DFT results

Within PET-OMAD-S (machine-learned potential), LaIn<sub>2</sub>Al [#123] is found to have a heat of formation of -0.38 eV per atom.
CdZnSi<sub>2</sub>Sb<sub>4</sub> [#82] was studied in SevenNet-l3i5 (machine-learned potential), where its heat of formation equals 0.04 eV per atom.
Within GGA-PBEsol, CdHfN<sub>2</sub> [#166] is found to have a heat of formation of -0.82 eV per atom.
Within PET-OMat-S (machine-learned potential), CsScSTe [#160] is found to have a heat of formation of -1.43 eV per atom.
TaNi2In [Fm-3m] was studied in AM05 (remark: doubtful: it includes the strain energy of another functional's geometry), where its heat of formation equals -0.21 eV per atom.
Within r2SCAN-L, Pd<sub>2</sub>AgGa<sub>2</sub> [#164] is found to have a heat of formation of -0.32 eV per atom.
Ti<sub>2</sub>NbIn [#123] was studied in r2SCAN+D3(BJ)-ATM, where its heat of formation equals -0.21 eV per atom.
ScGaAlN<sub>3</sub> [#107] was studied in r²SCAN, where its heat of formation equals -1.21 eV per atom.